Calculated properties

formula	symmetry	case	theory	remark	result
barium hafnium sulfide Ba2HfS4	I4/mmm	ε_biax = -1.5% in the (001) plane	r2SCAN	-	E_strained − E_unstrained 5.690 meV per atom; mean in-plane normal stress in the tension-positive convention -2.281 GPa
Al2AsSb	R3m	-1% uniaxial strain along [11-20]	PBEsol	-	E_strained − E_unstrained 0.741 meV per atom; uniaxial stress σ (positive in tension) -0.893 GPa
Al3PAs2	P3m1	+2% uniaxial strain along [1-100]	PET-OMAD-S (machine-learned potential)	-	E_strained − E_unstrained 2.745 meV per atom; uniaxial stress σ (positive in tension) 2.030 GPa
yttrium scandium indium nitride YSc2In2N5	R-3m	ε_biax = -0.75% in the (0001) plane	PBEsol	-	E_strained − E_unstrained 1.967 meV per atom; mean in-plane normal stress in the tension-positive convention -3.243 GPa
SrPdO3	C2/m	+1% biaxial strain in the (010) plane	LDA	-	E_strained − E_unstrained 1.912 meV per atom; mean in-plane normal stress in the tension-positive convention 2.340 GPa
RbGeSbBr6	P312	uniaxial strain ε = -1% along [0001]	optB88-vdW	doubtful: it relaxed to a cell whose proportions differ from the given one's by over 8%	E_strained − E_unstrained 0.108 meV per atom; uniaxial stress σ (positive in tension) -0.094 GPa
Cs4Ca2Te3S	Cm	+1.5% shear strain between [001] and [010]	r2SCAN	-	E_strained − E_unstrained 0.026 meV per atom; shearing stress 0.026 GPa
Al4N3P	P-43m	+2.25% biaxial strain in (001), no Poisson relaxation	MS0	-	E_strained − E_unstrained 13.19 meV per atom; mean in-plane normal stress in the tension-positive convention 7.494 GPa